Calculated properties

Compound & Symmetry & Theory & Volume-normalized absorption cross section of a small nanosphere in water (400–700 nm) [μm²/μm³] & Volume-normalized absorption cross section of a small nanosphere in water (700–1350 nm) [μm²/μm³] \\
\hline
orthorhombic Cs4Au3As & Pmm2 & r2SCAN & 10 & 1.7 \\
orthorhombic LaSnSi & Cmcm & r2SCAN & 16 & 4.4 \\
monoclinic Fe3Ni & P2/m & r2SCAN & 16 & 5.1 \\
monoclinic MgIn5 & C2/m & r2SCAN & 3.4 & 0.91 \\
tetragonal Hf3TcRu2 & P4/mmm & r2SCAN & 9.6 & 5.9 \\
Y5Sc3Se8 & R-3m & r2SCAN & 49 & 6.4 \\
SrAl2Sn2 & I4/mmm & r2SCAN & 7.6 & 3.9 \\
YCo2Ga3 & P6/mmm & r2SCAN & 15 & 5.3 \\